Computed values

| Formula | Space group | Case | Theory | Result |
|---|---|---|---|---|
| TiOHCl | Pmm2 | +1.6% biaxial strain in the (001) plane | PBEsol | longest distance from H to its first shell of neighbours 0.995 Å; strain normal to the (001) plane -1.048 % |
| LiHS | Pmc21 | -3% uniaxial strain along [010] | PBEsol | longest distance from H to its first shell of neighbours 1.359 Å; mean transverse strain 0.553 % |